LiBTeO5 (No. 14) was studied in an optimally tuned hybrid with spin-orbit coupling, where its theoretical energy band gap equals 5.44 eV.
Cu2ZnSe2 (No. 115) was studied in HSE06, where its theoretical energy band gap equals 0.55 eV.